monoclinic ZrO$_2$($\bar{1}$11) hydroxylated to 4.5 bridged OH groups/nm², surface O atom (bonded to H and Zr, and to Ta of the adsorbate; 0.8 Å above the adsorbate-free surface's top heavy atom) beside intact adsorbed Ta(NMe2)5, adsorbed at a surface density of 0.75 × 10¹⁴ per cm² by PBEsol ΔSCF on r2SCAN+rVV10 geometries (remark: its lab check passed, but had no case like this; at best metastable, as a reacted form is lower; a bond of the surface opens) => BE(O 1s) relative to E$_{vac}$ of the surface prior to adsorption (single-line experimental calibration) 535.47 eV, O 1s relative binding energy (substrate line set to zero) 0.64 eV
α-Al$_2$O$_3$ (0001) (hydroxylated, bridging OH: 15.3 nm⁻²), surface O atom (bonded to 2 Al, and to Hf of the adsorbate; level with the adsorbate-free surface's top heavy atom; O-Al 1.82 to 1.97 Å, O-adsorbate Hf 1.90 Å) beside the adsorbed product of the step O-H* + O-HfCl3* → (O)2HfCl2* + HCl (earlier: HfCl4 binds at O-H and loses Cl as HCl), adsorbed at a surface density of 0.73 × 10¹⁴ per cm² by r2SCAN ΔSCF on r2SCAN+rVV10 geometries (remark: its lab check passed, but had no case like this; the product may have lower forms) => BE(O 1s) relative to E$_{vac}$ of the surface prior to adsorption (single-line experimental calibration) 534.59 eV, O 1s relative binding energy (substrate line set to zero) 0.35 eV, initial-state contribution to the O 1s core-level shift relative to the substrate peak 0.50 eV, final-state (screening) contribution to the O 1s binding energy shift from the substrate line -0.15 eV
hydroxylated wurtzite ZnO(0001) surface with 5.6 OH per nm² in bridge sites, surface O atom (bonded to H and Zn; accepting an H bond from O; 0.6 Å above the adsorbate-free surface's top heavy atom; one of 2 alike) beside intact adsorbed H2O2, adsorbed at a surface density of 0.92 × 10¹⁴ per cm² by r2SCAN ΔSCF on r2SCAN+rVV10 geometries (remark: the slab has an unscreened polarization field; the slab's own field lowers the top's lines by roughly 0.2 eV against the substrate's; at best metastable, as a reacted form is lower; a bond of the surface opens) => BE(O 1s) relative to E$_{vac}$ of the surface prior to adsorption (single-line experimental calibration) 534.59 eV, O 1s relative binding energy (substrate line set to zero) 1.31 eV, initial-state contribution to the O 1s core-level shift relative to the substrate peak -0.12 eV
MIM structure with a monoclinic ZrO$_2$(010) dielectric, TiN(001) electrodes and 5.5 × 10¹⁴ cm⁻² of excess O, O atom (bonded to 1 B at 1.35 Å, 1 Zr at 1.97 Å and 1 Ti at 2.13 Å; bonded to the added B; 1.7 Å into the monoclinic ZrO2(010) from the electrode's outer plane) at interstitial B (1.2 Å outside the electrode's outer plane) in a stack by r2SCAN ΔSCF (remark: atoms' shifts narrowly missed their lab check; one small model of the interface; includes a wider rearrangement of the stack; the oxide's binding energies are probably too high) => O 1s BE (vs. E$_F$, calibrated to one measured line) 531.68 eV
GaN(0001) with OH (θ = 3/4) and H$_2$O (θ = 1/4) coadsorbed on separate top-layer Ga atoms, surface O atom (bonded to H and Ga; accepting an H bond from O, donating an H bond to O; 0.1 Å below the adsorbate-free surface's top heavy atom; one of 2 alike) beside the adsorbed product of the step O-H* + ZnEt2 → O-ZnEt* + C2H6, adsorbed at a surface density of 0.95 × 10¹⁴ per cm² by r2SCAN ΔSCF on r2SCAN+rVV10 geometries (remark: its lab check passed, but had no case like this; the slab has an unscreened polarization field; the surface is metastable, as it has a lower form; the slab's own field lowers the top's lines by roughly 0.2 eV against the substrate's; the product may have lower forms) => BE(O 1s) relative to E$_{vac}$ of the surface prior to adsorption (single-line experimental calibration) 536.44 eV
fluorinated monoclinic HfO$_2$($\bar{1}$11) with a surface F density of 18.3 × 10¹⁴ cm⁻², O atom (bonded to C; one of 5 alike) of intact adsorbed dicobalt hexacarbonyl tert-butylacetylene, adsorbed at a surface density of 0.76 × 10¹⁴ per cm² by r2SCAN ΔSCF on r2SCAN+rVV10 geometries (remark: its lab check passed, but had no case like this; the surface is metastable, as it has a lower form; a bond of the surface opens; less sure, as electrons probably drifted into a level that the hole pulls down) => BE(O 1s) relative to E$_{vac}$ of the surface prior to adsorption (single-line experimental calibration) 539.50 eV, O 1s relative binding energy (substrate line set to zero) 1.66 eV, final-state (screening) contribution to the O 1s binding energy shift from the substrate line 0.77 eV
(OH + H)/Ge(100)-(2×1) (one pair per dimer, all OH on one side of the row), surface O atom (bonded to H, and to Si of the adsorbate; donating an H bond to O; 0.2 Å above the adsorbate-free surface's top heavy atom) beside reacted SiH2Cl2 (split into Cl2H2OSi (with OH from the slab, with no bond to the surface) and H (on Ge)), adsorbed at a surface density of 0.78 × 10¹⁴ per cm² by PBEsol ΔSCF on r2SCAN+rVV10 geometries (remark: its lab check passed, but had no case like this; other products may be lower) => BE(O 1s) relative to E$_{vac}$ of the surface prior to adsorption (single-line experimental calibration) 536.83 eV
hydroxylated anatase TiO2(001), with 4.7 terminal OH per nm², O atom (in C3H9O3Ti; bonded to C and Ti, and to Ti of the surface) of the adsorbed product of the step O-H* + Ti(OMe)4 → O-Ti(OMe)3* + MeOH, coverage 0.78 per nm² by r2SCAN ΔSCF on r2SCAN+rVV10 geometries (remark: its lab check passed, but had no case like this; the real surface's full reconstruction is left out; the product may have lower forms) => BE(O 1s) relative to E$_{vac}$ of the surface prior to adsorption (single-line experimental calibration) 537.20 eV, O 1s relative binding energy (substrate line set to zero) 1.55 eV, initial-state contribution to the O 1s core-level shift relative to the substrate peak 0.55 eV, final-state (screening) contribution to the O 1s binding energy shift from the substrate line 1.00 eV
H/Si(110) (1 ML, one H on each top Si), O atom (in C5H3F6O2; bonded to H and C; donating an H bond to O) of reacted hexafluoroacetylacetone (enol) (turned into C5H3F6O2 (with H from the slab, on Si)), adsorbed at a surface density of 0.80 × 10¹⁴ per cm² by r2SCAN ΔSCF on r2SCAN+rVV10 geometries (remark: its lab check passed, but had no case like this; other products may be lower) => BE(O 1s) relative to E$_{vac}$ of the surface prior to adsorption (single-line experimental calibration) 538.42 eV
α-cristobalite-phase SiO$_2$(101) with 4.9 surface Si-H species per nm², O atom (in HO2; bonded to H and O) of reacted O2 (turned into HO2 (with H from the slab, on Si)), adsorbed at a surface density of 0.61 × 10¹⁴ per cm² by PBEsol ΔSCF on r2SCAN+rVV10 geometries (remark: its lab check passed, but had no case like this; other products may be lower; less sure, as electrons probably drifted into a level that the hole pulls down) => BE(O 1s) relative to E$_{vac}$ of the surface prior to adsorption (single-line experimental calibration) 539.71 eV, O 1s relative binding energy (substrate line set to zero) 2.01 eV
bare W(110), O atom (in C5H7CuO2; bonded to C and Cu, and to W of the surface) of the adsorbed product of the step Cu(acac)2 → Cu(acac)* + acac*, coverage 0.88 per nm² by r2SCAN ΔSCF on r2SCAN+rVV10 geometries (remark: its lab check passed, but had no case like this; the product may have lower forms) => O 1s binding energy (referenced to the Fermi level, calibrated to one measured line) 530.76 eV
hydroxylated hexagonal La2O3(0001), with 10.0 OH per nm², surface O atom (bonded to H and 2 La, and to Si of the adsorbate; donating an H bond to O; 0.2 Å above the adsorbate-free surface's top heavy atom) beside the adsorbed product of the step O-H* + Si2Cl6 → O-Si(SiCl3)Cl2* + HCl (SiCl3 = trichlorosilyl), coverage 0.83 per nm² by r2SCAN ΔSCF on r2SCAN+rVV10 geometries (remark: its lab check passed, but had no case like this; one of several forms of this termination; the surface is metastable, as it has a lower form; the product may have lower forms; a little less sure, as it converged slowly) => BE(O 1s) relative to E$_{vac}$ of the surface prior to adsorption (single-line experimental calibration) 535.33 eV